Task: estimate the r²SCAN result for HfN(101̄0) (space group P6₃/mmc, no. 194) (t_film = 8.1 Å).
Answer: surface energy γ 2.23 J m⁻²

Q: What does HSE06 give for the (11-20) surface of Zr2Mo2C3 (space group R3m) (4.7 Å film) (remark: doubtful: it includes the strain energy of another functional's geometry)?
A: The surface energy γ is 2.53 J m⁻².

Task: estimate the r²SCAN result for ordered Mg₀.₄Zn₀.₆S₀.₈Te₀.₂(112̄0) (space group R3m, no. 160) (t_film = 3.9 Å).
Answer: surface energy γ 0.28 J m⁻²

Q: What does r²SCAN give for Pd₆Au₅Al(001) (space group Immm, no. 71) (t_film = 6.2 Å)?
A: The surface energy γ is 1.25 J m⁻².